| Crystal | Case | Theory | Remark | Result |
|---|---|---|---|---|
| SiO₂(101) surface (α-cristobalite) bearing 4.9 OH/nm² as single silanols | reaction O-Sb(OEt)2* + H2O → O-Sb(OH)(OEt)* + EtOH (co-reactant's ligand exchange; following O-H* + Sb(OEt)3 → O-Sb(OEt)2* + EtOH; the grafted Sb is bonded to one O of the surface), periodic surface cell, 1.63 nm² | ωB97M-V//r2SCAN+rVV10 with a CCSD(T) cluster correction | r2SCAN+rVV10 missed its lab check on barriers | activation barrier relative to the adsorbed state 1.03 eV; transition-state energy relative to the separated reactants 0.32 eV; backward barrier from the adsorbed products 0.10 eV; ΔE‡_overall, largest rise from any state to a subsequent one, desorption step included 1.03 eV |
| bare Si₀.₅Ge₀.₅(100) with buckled dimers (p(2×2)) | etch step ClF3(g) → ClF (near the surface, with no covalent bond to it) + F (on 1 Ge) + F (on 1 Si) (ClF3 breaking its Cl-F bond), supercell cross-section 1.22 nm² | r2SCAN+rVV10 | not checked against measurements; no saddle was found; one random arrangement of the alloy | barrier height above the first point on the reaction path 0.00 eV |
| GaN (101̄0) surface, otherwise clean | reaction GeH4(g) + NH2* → NH(GeH3)* + H2(g) (exchange with a surface group; the two bonds swap partners) at a surface Ga atom, next to an H-covered N atom, in-plane cell area 1.32 nm² | ωB97M-V//r2SCAN+rVV10 | not checked against measurements | E_a from an intermediate 1.17 eV; transition-state energy relative to the separated reactants 0.09 eV; reverse barrier relative to an intermediate state 1.01 eV |
| fluorinated α-Al₂O₃(0001) with 15.3 F/nm² | ligand transfer F* + BCl3 → Cl* + BFCl2, which hands Cl to a top Al atom (originally bonded to 3 O and 3 F; already with 2 Cl in place of as many F), 1.37 nm^2 surface supercell | RPBE//r2SCAN+rVV10 | r2SCAN+rVV10 missed its lab check on barriers; a lower path may exist; a surface atom is also pulled from its site | activation barrier relative to the adsorbed state 1.40 eV; transition-state energy relative to the separated reactants 1.60 eV; backward barrier from the adsorbed product state 1.57 eV |
| H-covered 4H-SiC(11-20) | reaction NH3(g) + H* → NH2* + H2(g) (exchange with a surface group; the two bonds swap partners) at a surface Si atom, 1.07 nm² cell | r2SCAN+rVV10 | not checked against measurements | energy barrier relative to the adsorbed reactants 2.28 eV; transition-state energy relative to the separated reactants 2.10 eV; backward activation energy from the adsorbed product complex 2.56 eV; effective activation barrier E_eff (maximum height of any state above any preceding state, desorption included) 2.28 eV |
| Ge(111) with a monolayer of H (one on each outermost Ge atom) | etch step (*Ge)2Ge(OH)2 + H2O(g) + NH3(g) → (*Ge)Ge(OH)3 + *GeH + NH3(g) (H2O breaking the Ge-Ge back bond, with NH3 as the proton's relay; once the site has reacted with 1 H2O), supercell cross-section 1.25 nm² | rev-vdW-DF2//r2SCAN+rVV10 | r2SCAN+rVV10 missed its lab check on barriers; a higher saddle may lie on the way; the saddle covers only a later part of the step | activation barrier relative to the adsorbed reactants 1.84 eV; transition-state energy relative to the separated reactants 0.90 eV |
| (0001)-oriented beta-Si₃N₄ with surface concentrations of 6.0 NH₂/nm2 and 6.0 NH/nm2 | reaction N-H* + GeMe4 → N-GeMe3* + CH4 (first ligand exchange), slab area 1.50 nm² per cell | RPBE//r2SCAN+rVV10 | r2SCAN+rVV10 missed its lab check on barriers | energy barrier relative to the adsorbed reactants 2.98 eV; transition-state energy relative to the separated reactants 3.26 eV; backward activation energy from the adsorbed product complex 3.05 eV; effective activation barrier E_eff (maximum height of any state above any preceding state, desorption included) 3.26 eV |
| H-covered Si(100)-(2×1) at 1 ML (one H per dimer atom) | reaction Si-H* + V(NMe2)4 → Si-V(NMe2)3* + HNMe2 (ligand exchange on a hydrogen-ended surface), periodic surface cell, 1.18 nm² | HSE06-D3(BJ)//r2SCAN+rVV10 with a ωB97M-V cluster correction | not checked against measurements; a lower path may exist | activation barrier relative to the adsorbed state 1.03 eV; transition-state energy relative to the separated reactants 0.26 eV; backward barrier from the adsorbed products 0.47 eV; ΔE‡_overall, largest rise from any state to a subsequent one, desorption step included 1.03 eV |
| LaF₃(0001) surface | ligand transfer F* + SiHCl(CH3)2 → H* + SiFCl(CH3)2, which hands H to a top La atom (originally bonded to 9 F), 1.33 nm^2 surface supercell | rev-vdW-DF2//r2SCAN+rVV10 | r2SCAN+rVV10 missed its lab check on barriers; a higher saddle may lie on the way; a lower path may exist; the barrier may be largely the molecule's release from another site; the saddle covers only a later part of the step | activation barrier relative to the adsorbed state 1.11 eV; transition-state energy relative to the separated reactants 0.64 eV; max_(i<j) (E_j − E_i) along the reaction path, including desorption 1.49 eV |
| bare InAs(110) | etch step *In + *AsH2 + HF(g) → *In-F + AsH3(g) (HF turning AsH2 into AsH3; once the site has reacted with 2 HF), 1.57 nm² cell | RPBE//r2SCAN+rVV10 | not checked against measurements; a higher saddle may lie on the way; the saddle covers only a later part of the step | activation barrier relative to the adsorbed reactants 0.35 eV; transition-state energy relative to the separated reactants -0.05 eV; ΔE_overall (maximum of later-state minus earlier-state energy, incl. desorption) 0.62 eV |
| Cl-covered Ge(001)-2×1 | reaction SiH4(g) + Cl* → SiH3* + HCl(g) (exchange with a surface group; the two bonds swap partners) at a surface Sn atom next to Ge, 2.56 nm² cell | ωB97M-V//r2SCAN+rVV10 with a CCSD(T) cluster correction | not checked against measurements | activation barrier relative to the adsorbed state 1.85 eV; transition-state energy relative to the separated reactants 1.62 eV; backward barrier from the adsorbed products 1.62 eV; ΔE‡_overall, largest rise from any state to a subsequent one, desorption step included 1.85 eV |
| fluorinated ZnO(101̄0) in the wurtzite structure, 11.9×10¹⁴ F/cm² | ligand transfer F* + SiHCl3 → Cl* + SiHFCl2, which hands Cl to a top Zn atom (originally bonded to 4 F and 1 O), 1.34 nm^2 surface supercell | r2SCAN+rVV10 | this method missed its lab check on barriers; a higher saddle may lie on the way; the saddle covers only a later part of the step; the surface is metastable, as it has a lower form | activation barrier relative to the adsorbed state 0.35 eV; transition-state energy relative to the separated reactants -0.20 eV |
| monoclinic ZrO₂(1̄11) hydroxylated with 2.3 terminal and 2.3 bridging OH plus 2.3 H₂O per nm² | etch step *Zr + *OH + HI(g) → *Zr-I + H2O(g) (HI turning OH into H2O), supercell cross-section 1.33 nm² | r2SCAN+rVV10 | not checked against measurements; no saddle was found | barrier height above the first point on the reaction path 0.00 eV; ΔE_overall (maximum of later-state minus earlier-state energy, incl. desorption) 1.19 eV |
| unpassivated clean GaSb(110) surface | reaction GeH4(g) → GeH3* + H* (dissociative adsorption; GeH3 goes to the Ga atom and H to the Sb atom) at two bonded surface atoms (bare Ga and bare Sb), periodic surface cell, 1.58 nm² | HSE06-D3(BJ)//r2SCAN+rVV10 | r2SCAN+rVV10 missed its lab check on barriers | activation barrier relative to the adsorbed state 1.04 eV; transition-state energy relative to the separated reactants 0.57 eV; reverse barrier 0.76 eV; overall kinetic barrier (largest cumulative energy climb between any state and a later one) 1.04 eV |
| pristine (110) facet of AlAs | reaction SbH3(g) → SbH2* + H* (dissociative adsorption; SbH2 goes to the Al atom and H to the As atom) at two bonded surface atoms (bare Al and bare As), slab area 1.36 nm² per cell | RPBE//r2SCAN+rVV10 | r2SCAN+rVV10 missed its lab check on barriers | energy barrier relative to the adsorbed reactants 0.82 eV; transition-state energy relative to the separated reactants 0.64 eV; reverse barrier 0.45 eV |
| ScF₃(100) at its fivefold site | ligand transfer F* + TiCl4 → Cl* + TiFCl3, which hands Cl to a top Sc atom (originally bonded to 5 F; already with 2 Cl in place of as many F), 1.62 nm^2 surface supercell | HSE06-D3(BJ)//r2SCAN+rVV10 | r2SCAN+rVV10 missed its lab check on barriers; a higher saddle may lie on the way; a lower path may exist; other bonds change too; the saddle covers only part of the step | activation barrier relative to the adsorbed state 0.30 eV; transition-state energy relative to the separated reactants -0.95 eV; backward barrier from the adsorbed product state 0.00 eV; max_(i<j) (E_j − E_i) along the reaction path, including desorption 0.94 eV |
| amorphous SiOₓ with x = 1.5 (modelled as Si44O66) | reaction Si-O + H2 → Si-H + H-O of one molecule with one Si-O bond, at the bond with the lowest transition state found | r2SCAN on r2SCAN+rVV10 geometries | barely checked against measurements; the glass is a bond-switching model; probably about 0.2 eV too low, to judge by coupled cluster on molecules | E_TS − E(lowest state of the molecule beside the bond) 1.96 eV |
| clean In₀.₅Ga₀.₅As(110) surface | etch step HF(g) → F (on 1 Ga) + H (on 1 As) (HF splitting its H-F bond, starting over Ga and As), supercell cross-section 1.46 nm² | rev-vdW-DF2//r2SCAN+rVV10 | not checked against measurements; the alloy is an ordered stand-in | activation barrier relative to the adsorbed reactants 0.24 eV; transition-state energy relative to the separated reactants -0.25 eV; reverse barrier 0.36 eV |
| AlN(101̄0) passivated with one OH group per top-layer Al and one H atom per top-layer N | reaction O-H* + AlMe3 → O-AlMe2* + CH4 (first ligand exchange), slab area 0.93 nm² per cell | rev-vdW-DF2//r2SCAN+rVV10 | r2SCAN+rVV10 missed its lab check on barriers | energy barrier relative to the adsorbed reactants 0.62 eV; transition-state energy relative to the separated reactants -0.65 eV; backward activation energy from the adsorbed product complex 2.19 eV |
| β-ZrF₄ (1̄11) facet | ligand transfer F* + Al(C2H5)3 → C2H5* + AlF(C2H5)2, which hands C2H5 to a top Zr atom (originally bonded to 6 F), 1.80 nm^2 surface supercell | RPBE//r2SCAN+rVV10 | r2SCAN+rVV10 missed its lab check on barriers; a higher saddle may lie on the way; a lower path may exist | activation barrier relative to the adsorbed state 0.45 eV; transition-state energy relative to the separated reactants 0.75 eV; backward barrier from the adsorbed product state 0.16 eV |
| hydroxylated m-HfO₂(1̄11) with 2.3 terminal and 2.3 bridging OH per nm² | reaction O-H* + O-AlMe2* → (O)2AlMe* + CH4 (later ligand exchange; following O-H* + AlMe3 → O-AlMe2* + CH4; the grafted Al is bonded to one O and one OH of the surface), slab area 1.31 nm² per cell | rev-vdW-DF2//r2SCAN+rVV10 | r2SCAN+rVV10 missed its lab check on barriers | barrier height ΔE‡ 1.23 eV; backward activation energy from the adsorbed product complex 1.16 eV |